Simulation summary

r2SCAN gives Fr4Pa3Si4O17 [C2/m] a total spin moment M_spin with spin–orbit coupling (SOC) of 0.84 μB per formula unit. r2SCAN+U predicts that Ta2Mn2O7 [C2/m, No. 12] has a magnetization M of 0.00 μ_B/atom. r2SCAN gives MnBeKS3 [Cmcm, No. 63] a hole effective mass along c of 0.67 m₀ and a hole mass along the a-axis of 1.6 m₀. r2SCAN gives CaIr2P [I41/amd] an average Ca Bader charge of 1.41 e, an average Ir Bader charge of -0.68 e and an average P Bader charge of -0.06 e. r2SCAN predicts that AuLaBa2 [P4mm, No. 99] has a μ_0M_s of 0.044 T and a spin polarization at the Fermi level of 4 %. r2SCAN predicts that IrZr3Sc3Te2 [P-62m, No. 189] has a λ at the reflectance dip of 470 nm and a reflectivity at the bottom of the spectral dip of 38 %. r2SCAN predicts that In5CuSr [P4/mmm, No. 123] has a formation energy from the elements of -0.24 eV atom⁻¹. HSE06 predicts that chalcopyrite InCuSe2 has a calculated min. direct gap of 0.75 eV, a calculated band gap with SOC of 0.67 eV and a calculated direct gap Eg,dir with spin-orbit coupling included of 0.67 eV. As measured, it has a band gap of 1.02 eV (chalcopyrite, 300 K).